formula & symmetry & theory & remark & harmonic average of the effective mass of holes over crystal directions [m_e] \\
\hline
Mg2Al2O5 & Ima2 & r²SCAN+D3(BJ) & doubtful & 1.339 \\
AgNaRb₂Se₄Ti & C222, no. 21 & DFT (LDA) & - & 0.788 \\